DFT results

orthorhombic Li4BaMgSi2 (Pmm2) was studied in DFT-PBEsol (remark: doubtful: the average over energy may be far from the value at the Fermi level itself, and can even change the other way), where its density of electronic states g(E) within roughly 0.2 eV on either side of the Fermi level equals 0.165 states/eV per atom.
Within RPBE, ε-Cu3Sn (Pmmn) (+1.5% biaxial strain in the (001) plane, other dimensions held) is found to have a density of electronic states g(E) within roughly 0.2 eV on either side of the Fermi level of 0.258 states/eV per atom.